Simulation summary

rhombohedral OsBi6O12 [R-3, rhombohedral], at 12 GPa by r2SCAN => computed band gap 0.00 eV
rhombohedral Mg4Cd3Se5Te2 [R3m, rhombohedral] by PBEsol => computed band gap 0.00 eV
monoclinic C14H18Au2Cl4N2 [C2/m, monoclinic] by r2SCAN+D4 => computed band gap 1.77 eV
rhombohedral ZnAl2SnO6 [R3, rhombohedral], R3 order with 100% unlike pairs by DD-r2SCANH => computed band gap 5.81 eV